Simulation summary

(-111)-oriented monoclinic HfO2 after surface hydroxylation (2.3 × 10¹⁴ terminal and 2.3 × 10¹⁴ bridging OH groups/cm²), Hf atom (in ClHHfO; bonded to O and Cl, and to 2 O of the surface) of the adsorbed product of the step (O)2HfCl2* + H2O → (O)2HfCl(OH)* + HCl (earlier: HfCl4 binds at O-H and loses Cl as HCl, then the grafted group loses Cl as HCl to another O-H), surface coverage 0.76 nm⁻²; r2SCAN ΔSCF on r2SCAN+rVV10 geometries (remark: its lab check passed, but had no case like this; the product may have lower forms; less sure for a transition metal in a compound); core-level Hf 4f7/2 binding-energy shift (relative to the substrate's own line): 0.43 eV; initial-state part of the Hf 4f7/2 shift (relative to the substrate's own line): 0.03 eV; final-state (screening) part of the Hf 4f7/2 shift (relative to the substrate's own line): 0.40 eV